Simulation summary

Calculations on LiAgCu$_{16}$ intermetallic (C2/m) with DFT (PBEsol) yield an isotropic aggregate V$_P$ of 4.943 km s⁻¹, a transverse elastic wave velocity in the polycrystal of 2.413 km s⁻¹ and a Debye temperature from elastic constants of 355.7 K.
Calculations on lithium calcium yttrium sulfide (LiCa$_2$Y$_3$S$_6$) (C2/m) with HSE06 hybrid DFT yield an isotropic aggregate V$_P$ of 6.092 km s⁻¹, a transverse elastic wave velocity in the polycrystal of 3.615 km s⁻¹ and a Debye temperature from elastic constants of 430.0 K.
With r2SCAN meta-GGA, we obtain for Sn$_6$Si$_3$Ge (Imm2) an isotropic aggregate V$_P$ of 4.502 km s⁻¹, a transverse elastic wave velocity in the polycrystal of 2.618 km s⁻¹ and a Debye temperature from elastic constants of 281.6 K.
With DFT (PBEsol), we obtain for Ge$_4$SnSiN$_8$ (R3m) an isotropic aggregate V$_P$ of 8.367 km s⁻¹, a transverse elastic wave velocity in the polycrystal of 5.039 km s⁻¹ and a Debye temperature from elastic constants of 764.8 K.